Crystal  Space group  System  Functional  Remark  Result  experiment
BaRh4SO7  Cm  middle pair  HSE  doubtful: it includes the strain energy of another functional's geometry  pair interaction energy (negative = attractive) 0.268 eV  -
Ra2ScSbO6  Fm-3m  -  PET-MAD-S 1.6 (machine-learned potential)  -  G_Hill 89.62 GPa; polycrystalline Young's modulus (Hill) 217.6 GPa; elastic tensor component C11 234.4 GPa; elastic tensor component C12 73.13 GPa; elastic tensor component C44 96.17 GPa; ν_H 0.214  -
GaAg2Y3  P4/mmm  -  PET-OMat-S (machine-learned potential)  -  V/N 23.8 Å^3/atom  -
NiCrBaAs2  I-4m2  point defect Cr_As^×, supercell of 25 atoms  r²SCAN  doubtful  average outward relaxation of the first-neighbor shell around the defect -0.099 Å; maximum change in position of a host atom 0.301 Å  -
Mo6WNb  P4/mmm  point defect V_Mo^× (site 3 of 3), supercell of 32 atoms  OFR2  -  average DOS within approximately ±0.4 eV of the Fermi level 0.586 states/eV per atom  -
CoNi2Se4  C2/m  (010) surface, 9.0 Å film  HSE  doubtful: it includes the strain energy of another functional's geometry  surface energy 0.40 J m⁻²  -
AlY6Te2  P-62m  point defect Te_i^×, supercell of 27 atoms  vdW-DF3-opt1  -  average DOS within approximately ±0.4 eV of the Fermi level 0.948 states/eV per atom  -
Ag2CaGeF8  Cmmm  (010) slab, 3.8 Å thin film  HISS  -  theoretical E_g^dir 5.274 eV  -
Ba2CuAsO  P21/m  -  GGA-PBEsol  -  V/N 23.7 Å^3/atom  -
Pt2RhMg3  P-3m1  point defect Zn_Mg (next to 4 Pt and 4 Rh), 1/24 substitution  HSE  -  average DOS within approximately ±0.4 eV of the Fermi level 0.176 states/eV per atom  -
Zn3Pd  I4/mmm  (100) slab, 5.7 Å thin film  optB88-vdW  doubtful: it includes the strain energy of another functional's geometry  surface energy 1.14 J m⁻²  -
Cu3Li  R-3m  -  HSE  -  V/N 12.2 Å^3/atom  -
Co3PdNi  Cmcm  (010) surface, 11.2 Å film  DFT-LDA  -  work function φ 4.86 eV  -
Ni2IrLa  R3m  point defect Ag_Ir, 1/8 substitution  GGA-PBEsol  -  substitution energy 0.93 eV  -
Al5P2As2Sb  R3m  (11-20) slab, 6.0 Å thin film  HSE12  -  theoretical band gap E_g 0.86 eV  -
Ta2TiMgO8  C2  point defect Nb_Ti, 1/4 substitution  PET-OMat-S+D3(BJ) (machine-learned potential)  -  substitution energy 1.77 eV  -
scheelite-type VLuO4  I41/a  point defect Gd_V, 1/4 substitution  GGA-PBEsol  -  a-axis length 5.100 Å; c lattice constant 10.88 Å; ⟨d_NN⟩ (dopant site, 4-fold coordination) 2.140 Å; relative variation of the volume per atom 5.439 %  -
W2TaHfSi2  Fmm2  (110) slab, 8.7 Å thin film  HISS  -  work function φ 4.08 eV  -
Sn10Au4Ni  R-3m  -  GGA-PBEsol  without LO-TO splitting  highest-frequency Γ mode without LO–TO splitting 172 cm-1  -
LiO8  P-1  point defect Ca_Li, 1/4 substitution  rVV10  doubtful: a missing or small moment may come from starting with too little spin, or none  substitution energy -2.31 eV  -
LiNbO3-type TaLiO3  -  point defect Na_Li, 1/8 substitution  HSE  -  theoretical largest eigenvalue gap in the neighborhood of the Fermi level 5.243 eV; theoretical E_gap (HOMO-LUMO) 5.243 eV  undoped TaLiO3 (R3c): band gap 4.7 eV
AlWNb6  Pm-3  point defect Ga_Al, 1/4 substitution  DFT-LDA  -  average DOS within approximately ±0.4 eV of the Fermi level 0.834 states/eV per atom  -
Hg4CdSe4Te  I-4m2  (100) slab, 6.6 Å thin film  vdW-DF-cx  doubtful: it includes the strain energy of another functional's geometry  surface energy 0.32 J m⁻²  -
VW2B2  P4/mbm  Hf substituting for V, 1 in 6  r²SCAN  -  average DOS within approximately ±0.4 eV of the Fermi level 0.413 states/eV per atom  -